Simulation summary

amorphous phase of In-Ga-Zn-O with 3:1:1 cation stoichiometry, non-defective / LAK on r2SCAN geometries (remark: such values missed their lab check; a learned potential made the glass) / site- and sample-averaged magnitude of the quadrupolar coupling C_Q for ¹⁷O (8 quenched samples): 3.12 MHz / lowest per-sample mean magnitude of the ¹⁷O nuclear quadrupole coupling constant C_Q across 8 quenched samples: 2.87 MHz / upper end of the range of mean ¹⁷O C_Q magnitudes across 8 quenched samples: 3.31 MHz / sample-to-sample 1σ of the mean ¹⁷O quadrupolar coupling strength C_Q, 8 quenched samples: 0.14 MHz / average absolute ⁶⁷Zn quadrupole coupling constant C_Q over 8 quenched models: 22.6 MHz / mean size of the quadrupole coupling C_Q of ⁶⁷Zn, lowest of 8 quenched samples: 19.8 MHz
amorphous phase of In-Ga-Zn-O with 1:1:2 cation stoichiometry, non-defective / LAK on r2SCAN geometries (remark: such values missed their lab check; a learned potential made the glass) / site- and sample-averaged magnitude of the quadrupolar coupling C_Q for ¹⁷O (8 quenched samples): 3.28 MHz / lowest per-sample mean magnitude of the ¹⁷O nuclear quadrupole coupling constant C_Q across 8 quenched samples: 3.09 MHz / upper end of the range of mean ¹⁷O C_Q magnitudes across 8 quenched samples: 3.42 MHz / sample-to-sample 1σ of the mean ¹⁷O quadrupolar coupling strength C_Q, 8 quenched samples: 0.09 MHz / average absolute ⁶⁷Zn quadrupole coupling constant C_Q over 8 quenched models: 22.8 MHz / mean size of the quadrupole coupling C_Q of ⁶⁷Zn, lowest of 8 quenched samples: 20.5 MHz